Calculations on the polar Pca2₁ phase of HfO$_2$ with 6.25 cat.% Mg and 12.5 cat.% Ta (cell and ions relaxed to zero stress, single Hf$_{26}$Ta$_4$Mg$_2$O$_{64}$ SQS cell) with r2SCAN+rVV10 yield a mean Z* of Ta of 6.13 e, a mean Z* of Hf of 5.22 e, a mean Z* of Mg of 2.38 e and a mean Z* of O of -2.58 e.

With r2SCAN+rVV10, we obtain for charge-compensated Ta-doped monoclinic ZrO$_2$ (P21/c) with Ta on 12.5% of the metal sites and metal vacancies on 3.12% of the metal sites (cell and ions relaxed to zero stress, single Zr$_{27}$Ta$_4$O$_{64}$ SQS cell) a mean Z* of Ta of 6.12 e, a mean Z* of Zr of 5.33 e and a mean Z* of O of -2.63 e.